First-principles data

crystal	space group	case	theory	remark	result
wurtzite ZnO	P63mc	Os on Zn's site, in its lowest form at each charge	HSE06 hybrid DFT	not checked against measurements	change in defect formation energy at -1.5% volumetric strain under hydrostatic deformation, charge state +2, Fermi level at the VBM 154 meV; change in defect formation energy at +1.5% volumetric strain under hydrostatic deformation, charge state +2, Fermi level at the VBM -154 meV; strain-induced shift in formation energy under -2% in-plane biaxial strain on (001), q = +2, EF = E_VBM 334 meV; strain-induced shift in formation energy under +2% in-plane biaxial strain on (001), q = +2, EF = E_VBM -351 meV; ΔE_form (-1% strain, uniaxial stress ∥ [100], q = +2, EF at VBM, most stable orientation) 81 meV; ΔE_form (+1% strain, uniaxial stress ∥ [100], q = +2, EF at VBM, most stable orientation) -16 meV
2H-AlN	-	Sc–Zr complex (Sc_Al–Zr_Al), ground-state structure at each charge state q	HSE06 hybrid DFT	not checked against measurements	change in defect formation energy at -1.5% volumetric strain under hydrostatic deformation, charge state -1, Fermi level at the VBM 347 meV; change in defect formation energy at +1.5% volumetric strain under hydrostatic deformation, charge state -1, Fermi level at the VBM -339 meV; strain-induced shift in formation energy under -2% in-plane biaxial strain on (001), q = -1, EF = E_VBM 1197 meV; strain-induced shift in formation energy under +2% in-plane biaxial strain on (001), q = -1, EF = E_VBM -1188 meV; ΔE_form (-1% strain, uniaxial stress ∥ [100], q = -1, EF at VBM, most stable orientation) 211 meV; ΔE_form (+1% strain, uniaxial stress ∥ [100], q = -1, EF at VBM, most stable orientation) -222 meV
CuAu-I ordered InGaAs₂	No. 115	Si–vacancy complex (Si_In–V_In), alloy with ordered site occupancies, energetically preferred defect structure taken separately for each charge	HSE06 hybrid DFT	not checked against measurements	change in defect formation energy at -1.5% volumetric strain under hydrostatic deformation, charge state -2, Fermi level at the VBM -260 meV; change in defect formation energy at +1.5% volumetric strain under hydrostatic deformation, charge state -2, Fermi level at the VBM 236 meV; strain-induced shift in formation energy under -2% in-plane biaxial strain on (001), q = -2, EF = E_VBM -514 meV; strain-induced shift in formation energy under +2% in-plane biaxial strain on (001), q = -2, EF = E_VBM 347 meV; strain-induced shift in formation energy for the lowest-energy defect orientation, uniaxial stress along tetragonal [100], -1% strain, q = -2, EF = E_VBM -204 meV; strain-induced shift in formation energy for the lowest-energy defect orientation, uniaxial stress along tetragonal [100], +1% strain, q = -2, EF = E_VBM 28 meV
beta-Ga₂O₃	-	Ca–F complex (Ca_Ga–F_O), ground-state structure at each charge state q	HSE06 hybrid DFT	the supercell may bias an open shell's anisotropy; not checked against measurements	change in defect formation energy at -1.5% volumetric strain under hydrostatic deformation, charge state +1, Fermi level at the VBM 232 meV; change in defect formation energy at +1.5% volumetric strain under hydrostatic deformation, charge state +1, Fermi level at the VBM -240 meV; strain-induced shift in formation energy under +2% in-plane biaxial strain on (001), q = +1, EF = E_VBM -380 meV; change in defect formation energy at -1% strain under uniaxial stress along [100], charge state +1, Fermi level at the VBM 50 meV; change in defect formation energy at +1% strain under uniaxial stress along [100], charge state +1, Fermi level at the VBM -48 meV
wurtzite GaN	No. 186	Mn–H complex (Mn_Ga–Hᵢ), ground-state structure at each charge state q	HSE06 hybrid DFT	not checked against measurements	ΔE^f (q = 0, hydrostatic, ΔV/V0 = -1.5%) 174 meV; ΔE^f (q = 0, hydrostatic, ΔV/V0 = +1.5%) -171 meV; change in defect formation energy at -2% biaxial strain in the (001) plane for charge state 0 345 meV; change in defect formation energy at +2% biaxial strain in the (001) plane for charge state 0 -335 meV; ΔE_form (-1% strain, uniaxial stress ∥ [100], q = 0, most stable orientation) 56 meV; ΔE_form (+1% strain, uniaxial stress ∥ [100], q = 0, most stable orientation) -60 meV
α-Al₂O₃	-	Cl–Zr complex (Cl_O–Zr_Al), ground-state structure at each charge state q	HSE06 hybrid DFT	the pair may not be bound; not checked against measurements	change in defect formation energy at -1.5% volumetric strain under hydrostatic deformation, charge state +2, Fermi level at the VBM 510 meV; change in defect formation energy at +1.5% volumetric strain under hydrostatic deformation, charge state +2, Fermi level at the VBM -501 meV; strain-induced shift in formation energy under -2% in-plane biaxial strain on (001), q = +2, EF = E_VBM 1349 meV; strain-induced shift in formation energy under +2% in-plane biaxial strain on (001), q = +2, EF = E_VBM -865 meV; ΔE_form (-1% strain, uniaxial stress ∥ [100], q = +2, EF at VBM, most stable orientation) 208 meV; ΔE_form (+1% strain, uniaxial stress ∥ [100], q = +2, EF at VBM, most stable orientation) -193 meV